Computed values

Within HSE06+SOC, conduction electrons in BaMg(SO4)2 [R-3] is found to have a thermopower at room temperature for a doping level of 1e+18 cm⁻³ of -401 μV K⁻¹, a thermopower at room temperature for a doping level of 1e+19 cm⁻³ of -210 μV K⁻¹, a thermopower at room temperature for a doping level of 1e+20 cm⁻³ of -66 μV K⁻¹ and a thermopower at room temperature for a doping level of 1e+21 cm⁻³ of -44 μV K⁻¹.
Within r2SCAN+SOC, hole-type charge carriers in BiInSe2 [C2/m] (remark: The undoped crystal's own electrons and holes change the coefficient by 10 μV/K or more up to 10²⁰ per cm³ at 300 K, up to 10²⁰ at 600 K and up to 10²⁰ at 900 K, and the second set's often at heavier doping and lower temperature too. Those values hang on the overlap, and on giving electrons and holes the same relaxation time. r2SCAN can close a real gap. HSE06 gives these bands no gap) is found to have a thermopower at room temperature for a doping level of 1e+18 cm⁻³ of 21 μV K⁻¹, a thermopower at room temperature for a doping level of 1e+19 cm⁻³ of 22 μV K⁻¹, a thermopower at room temperature for a doping level of 1e+20 cm⁻³ of 26 μV K⁻¹ and a thermopower at room temperature for a doping level of 1e+21 cm⁻³ of 6 μV K⁻¹.
Electrons in Na2PdC2 [P-3m1] was studied in r2SCAN+SOC (remark: The undoped crystal's own electrons and holes change the coefficient by 10 μV/K or more up to 10¹⁸ per cm³ at 900 K, and the second set's often at heavier doping and lower temperature too. Those values hang on the gap, and on giving electrons and holes the same relaxation time. r2SCAN usually makes a gap too narrow. HSE06 gives these bands a gap of 1.49 eV), where its thermopower at room temperature for a doping level of 1e+18 cm⁻³ equals -429 μV K⁻¹, its thermopower at room temperature for a doping level of 1e+19 cm⁻³ equals -237 μV K⁻¹, its thermopower at room temperature for a doping level of 1e+20 cm⁻³ equals -83 μV K⁻¹ and its thermopower at room temperature for a doping level of 1e+21 cm⁻³ equals -22 μV K⁻¹.
Within r2SCAN+SOC, hole-type charge carriers in orthorhombic praseodymium borate is found to have a thermopower at room temperature for a doping level of 1e+18 cm⁻³ of 639 μV K⁻¹, a thermopower at room temperature for a doping level of 1e+19 cm⁻³ of 441 μV K⁻¹, a thermopower at room temperature for a doping level of 1e+20 cm⁻³ of 246 μV K⁻¹ and a thermopower at room temperature for a doping level of 1e+21 cm⁻³ of 85 μV K⁻¹.